| formula | symmetry | case | theory | remark | result |
|---|---|---|---|---|---|
| hydroxyl-terminated α-Al$_2$O$_3$(0001) at a bridging OH coverage of 15.3 nm⁻² | - | O atom (in C8H11O2Si; bonded to C and Si; accepting an H bond from O; one of 2 alike) of the adsorbed product of the step O-H* + SiPh(OMe)3 → O-SiPh(OMe)2* + MeOH, adsorbed at a surface density of 0.73 × 10¹⁴ per cm² | r2SCAN ΔSCF on r2SCAN+rVV10 geometries | not checked against measurements; the product may have lower forms | initial-state part of the O 1s shift (relative to O bonded to C and Si in gaseous SiPh(OMe)3) 0.05 eV |
| hydroxylated anatase TiO2(001), with 4.7 terminal OH per nm² | - | O atom (in HO2; bonded to O, and to Ti of the surface; accepting an H bond from O) of the adsorbed product of the step OH* + H2O2 → OOH* + H2O, coverage 0.78 per nm² | r2SCAN ΔSCF on r2SCAN+rVV10 geometries | the real surface's full reconstruction is left out; the product may have lower forms | initial-state part of the O 1s shift (relative to the substrate's own line) 1.37 eV |
| (101)-oriented α-cristobalite SiO$_2$ with a single-silanol surface concentration of 4.9 × 10¹⁴ cm⁻² | - | surface O atom (bonded to Si, and to Ge of the adsorbate; 0.1 Å above the adsorbate-free surface's top heavy atom) beside the adsorbed product of the step O-Ge(OMe)3* + Sb(SiMe3)3 → O-Ge(OMe)2(Sb(SiMe3)2)* + SiMe3(OMe) (earlier: Ge(OMe)4 binds at O-H and loses OMe as MeOH), adsorbed at a surface density of 0.61 × 10¹⁴ per cm² | r2SCAN ΔSCF on r2SCAN+rVV10 geometries | its lab check passed, but had no case like this; the product may have lower forms | initial-state part of the O 1s shift (relative to the substrate's own line) -0.03 eV |
| hydroxylated m-HfO$_2$($\bar{1}$11) slab with 2.3 singly coordinated and 2.3 bridge-bonded OH groups per nm² of surface | - | surface O atom (bonded to H and Hf, and to Fe of the adsorbate; accepting an H bond from O; 0.1 Å above the adsorbate-free surface's top heavy atom) beside the adsorbed product of the step Fe(CO)5 → Fe(CO)4* + CO, adsorbed at a surface density of 0.76 × 10¹⁴ per cm² | r2SCAN ΔSCF on r2SCAN+rVV10 geometries | its lab check passed, but had no case like this; the product may have lower forms | initial-state part of the O 1s shift (relative to the substrate's own line) 0.83 eV |
| bare monoclinic ZrO2(-111) | - | O atom (bonded to H and O; donating an H bond to O) of intact adsorbed H2O2, coverage 0.75 per nm² | r2SCAN ΔSCF on r2SCAN+rVV10 geometries | not checked against measurements; at best metastable, as a reacted form is lower | initial-state part of the O 1s shift (relative to O bonded to H and O in gaseous H2O2) -0.17 eV |
| α-quartz GeO2 | P3121 | F on O's site next to a vacancy of Ge, charge -1, atom: O with 1 O at 1.48 Å and 1 Ge at 1.82 Å, part of the defect | r2SCAN ΔSCF | such values missed their lab check | initial-state part of the O 1s shift (relative to the perfect crystal) 0.81 eV |
| 4H-SiC(11$\bar{2}$0)/SiO$_2$ interface structure | - | O atom (bonded to 2 Si at 1.62 to 1.63 Å with an angle of 139°; 3.2 Å from the defect's centre; 3.5 Å into the amorphous SiO2 from the other interface) at interstitial C (charge -1; spin moment 1 μB; 4.5 Å into the amorphous SiO2 from the interface) in a stack | PBEsol ΔSCF on HSE06 geometries | atoms' shifts narrowly missed their lab check; one small model of the interface | initial-state part of the O 1s shift (relative to the same atom without the defect) -0.28 eV; final-state (screening) part of the O 1s shift (relative to the same atom without the defect) -0.03 eV |
| bare AlN (10$\bar{1}$0) substrate | - | O atom (in C12H10Co2O6; bonded to C, and to Al of the surface; O-C 1.19 Å, O-surface Al 2.02 Å) of reacted dicobalt hexacarbonyl tert-butylacetylene (rearranged), adsorbed at a surface density of 0.59 × 10¹⁴ per cm² | r2SCAN ΔSCF on r2SCAN+rVV10 geometries | not checked against measurements; other products may be lower | initial-state part of the O 1s shift (relative to O bonded to C in gaseous CCTBA) 0.58 eV |
| bare bixbyite Y2O3(111) | - | O atom (bonded to Mo) of intact adsorbed MoO2Cl2, coverage 0.52 per nm² | r2SCAN ΔSCF on r2SCAN+rVV10 geometries | not checked against measurements; partly dissociated, with a bond stretched by over 18%; at best metastable, as a reacted form is lower | initial-state part of the O 1s shift (relative to O bonded to Mo in gaseous MoO2Cl2) -0.83 eV |
| amorphous HfO2 on amorphous InGaZn4O7 | - | O atom (bonded to 3 Zn at 1.94 to 2.08 Å and 1 In at 2.21 Å; 4.9 Å from the defect's centre; 3.3 Å into the amorphous InGaZn4O7 from the interface) at an O vacancy with added N (charge +2; spin moment 1 μB; 0.6 Å into the amorphous HfO2 from the interface) in a stack | PBEsol ΔSCF on HSE06 geometries | atoms' shifts narrowly missed their lab check; one small model of the interface; includes a wider rearrangement of the stack | initial-state part of the O 1s shift (relative to the same atom without the defect) 0.58 eV; final-state (screening) part of the O 1s shift (relative to the same atom without the defect) -0.09 eV |
| adsorbate-free Cu (111) facet | - | O atom (bonded to C and Ge) of intact adsorbed Ge(OMe)4, adsorbed at a surface density of 1.14 × 10¹⁴ per cm² | r2SCAN ΔSCF on r2SCAN+rVV10 geometries | not checked against measurements; at best metastable, as a reacted form is lower | initial-state part of the O 1s shift (relative to O bonded to C and Ge in gaseous Ge(OMe)4, after adding the adsorbate-free surface's work function) 0.10 eV |
| ordered Hf$_{0.5}$Zr$_{0.5}$O$_2$ | Pc | La–Y defect pair (LaZr–YZr), polar orthorhombic phase, Hf and Zr in alternate (001) planes, charge 0, atom: O with 1 O at 1.50 Å, 1 Hf at 2.13 Å, 1 Y at 2.16 Å and 1 La at 2.96 Å, 2.2 Å from the defect | r2SCAN ΔSCF | such values missed their lab check | initial-state part of the O 1s shift (relative to the same site in the perfect crystal) 2.63 eV |
| Si0.5Ge0.5(100), with OH on each dimer's Si and H on its Ge, on alternate sides of the row | - | O atom (in O3Ru; bonded to Ru, and to Si of the surface) of reacted RuO4 (split into O2Ru (on Ge and Si), O (on Si) and O (on Ge and Si)), coverage 0.82 per nm² | r2SCAN ΔSCF on r2SCAN+rVV10 geometries | not checked against measurements; one random arrangement of the alloy; other products may be lower | initial-state part of the O 1s shift (relative to O bonded to Ru in gaseous RuO4) -2.84 eV |
| hydroxylated hexagonal La2O3(0001), with 10.0 OH per nm² | - | surface O atom (bonded to H and 2 La, and to Al of the adsorbate; donating an H bond to O; 0.2 Å above the adsorbate-free surface's top heavy atom) beside the adsorbed product of the step O-AlEt2* + H2O → O-AlEt(OH)* + C2H6 (earlier: AlEt3 monomer binds at O-H and loses Et as C2H6), coverage 0.83 per nm² | r2SCAN ΔSCF on r2SCAN+rVV10 geometries | its lab check passed, but had no case like this; one of several forms of this termination; the surface is metastable, as it has a lower form; the substrate's O line converged slowly; the product may have lower forms | initial-state part of the O 1s shift (relative to the substrate's own line) 1.66 eV |
| hydroxylated MgO(111), with 13.1 bridging OH per nm² | - | O atom (bonded to Mo; accepting an H bond from O; one of 2 alike) of intact adsorbed MoO2Cl2, coverage 1.09 per nm² | r2SCAN ΔSCF on r2SCAN+rVV10 geometries | not checked against measurements; a bond of the surface opens | initial-state part of the O 1s shift (relative to O bonded to Mo in gaseous MoO2Cl2) -2.80 eV |
| bare (111) slab of bixbyite-phase In$_2$O$_3$ | - | surface O atom (bonded to 2 In, and to N of the adsorbate; 0.1 Å below the adsorbate-free surface's top heavy atom) beside reacted NF3 (split into NO (with O from the slab, on O) and 3 × F (on In)), adsorbed at a surface density of 0.56 × 10¹⁴ per cm² | r2SCAN ΔSCF on r2SCAN+rVV10 geometries | its lab check passed, but had no case like this; other products may be lower | initial-state part of the O 1s shift (relative to the substrate's own line) 1.95 eV |
| amorphous Al2O3 on amorphous InGaZn4O7 | - | O atom (bonded to 2 Zn at 1.89 to 1.93 Å and 1 In at 2.01 Å; 6.0 Å from the defect's centre; 6.3 Å into the amorphous InGaZn4O7 from the interface) at N on O's site with added H (charge +5; spin moment 1 μB; 6.7 Å into the amorphous InGaZn4O7 from the interface) in a stack | PBEsol ΔSCF on HSE06 geometries | atoms' shifts narrowly missed their lab check; one small model of the interface; includes a wider rearrangement of the stack; an unsure alignment; atoms move off their sites | initial-state part of the O 1s shift (relative to the same atom without the defect) 0.32 eV; final-state (screening) part of the O 1s shift (relative to the same atom without the defect) 0.06 eV |
| (001)Si/SiO$_2$ structure at 1.5% equibiaxial compressive strain | - | O atom (bonded to 2 Si at 1.62 to 1.66 Å with an angle of 130°; 3.3 Å from the defect's centre; 0.8 Å into the amorphous SiO2 from the interface) at a Si dangling bond (backed by three Si) (charge 0; spin moment 1 μB; 0.9 Å into the Si from the interface) in a stack | PBEsol ΔSCF on HSE06 geometries | atoms' shifts narrowly missed their lab check; one small model of the interface | initial-state part of the O 1s shift (relative to the mean line inside the amorphous SiO2 without the defect) -0.06 eV; final-state (screening) part of the O 1s shift (relative to the mean line inside the amorphous SiO2 without the defect) -1.09 eV |
| (001)Si/Si$_4$O$_5$N$_2$ structure | - | O atom (bonded to 2 Si at 1.62 to 1.64 Å with an angle of 167°; 5.4 Å from the defect's centre; 0.5 Å into the amorphous Si4O5N2 from the interface) at an N vacancy (charge 0; spin moment 1 μB; 1.6 Å into the amorphous Si4O5N2 from the interface) in a stack | PBEsol ΔSCF on HSE06 geometries | atoms' shifts narrowly missed their lab check; one small model of the interface; the carrier is trapped on other atoms nearby | initial-state part of the O 1s shift (relative to the same atom without the defect) -0.05 eV; final-state (screening) part of the O 1s shift (relative to the same atom without the defect) 0.00 eV |